Simulation summary

potassium lithium chromium hydride K2LiCrH6 in P-3m1 / r²SCAN / avg. spin mag. moment per Cr (own + induced) 3 Bohr magnetons